Compound & Space group & Functional & Result \\
\hline
RbPt2Te3 & #166 & r2SCAN+rVV10 & average Bader volume per Rb atom 28.6 Å^3; average Bader volume per Pt atom 24.1 Å^3; average Bader volume per Te atom 35.7 Å^3 \\
SrLa2Au3 & #123 & r2SCAN & average Bader volume per Sr atom 20.4 Å^3; average Bader volume per La atom 22.4 Å^3; average Bader volume per Au atom 32.9 Å^3 \\
Y6PtCu2 & #71 & r2SCAN & average Bader volume per Y atom 21.3 Å^3; average Bader volume per Pt atom 41.8 Å^3; average Bader volume per Cu atom 26.8 Å^3 \\
Li2PbGeS4 & #121 & r2SCAN & average Bader volume per Li atom 3.8 Å^3; average Bader volume per Pb atom 24.8 Å^3; average Bader volume per Ge atom 12.2 Å^3; average Bader volume per S atom 30.7 Å^3 \\